Simulation summary

compound; symmetry; system; method; remark; result
bixbyite In2O3; Ia-3; Co replacing In (CoIn), 6-fold O-coordinated In site, mean distance 2.18 Å, total magnetic moment 4 μB for q = 0 and 3 μB for q = -1; hybrid DFT (HSE06); such values missed their lab check; "reorganization energy in charge state 0, from the optimized geometry of charge state -1 0.86 eV; Huang–Rhys factor in charge state 0, starting from the geometry of charge state -1 16; effective mode energy in charge state 0, one-dimensional 0/-1 configuration coordinate 50 meV; reorganization energy in charge state -1, from the optimized geometry of charge state 0 0.87 eV; Huang–Rhys factor in charge state -1, starting from the geometry of charge state 0 17; effective mode energy in charge state -1, one-dimensional 0/-1 configuration coordinate 46 meV"
α-Al2O3; R-3c; complex formed by H in an interstitial position and Ga replacing Al (H_i–Ga_Al), total spin moment of 0 μB in the -1 charge state and 1 μB in the -2 charge state; hybrid DFT (HSE06); such values missed their lab check; "reorganization energy in charge state -1, from the optimized geometry of charge state -2 1.70 eV; Huang–Rhys factor in charge state -1, starting from the geometry of charge state -2 29; effective mode energy in charge state -1, one-dimensional -1/-2 configuration coordinate 51 meV; effective mode energy in charge state -2, one-dimensional -1/-2 configuration coordinate 47 meV; PL FWHM (0 K, hole capture, initial charge -2) 0.73 eV"